Compound & Theory & B/G & Speed of sound (longitudinal) [km/s] & Shear-wave speed cs [km/s] & Average sound velocity [km/s] & Debye temperature θD [K] & Minimum phonon thermal conductivity [W/(m K)] \\
\hline
4H-Ba0.5Sr0.5MnO3 & r²SCAN+U & 1.58 & 6.57 & 3.85 & 4.27 & 552 & 1.5 \\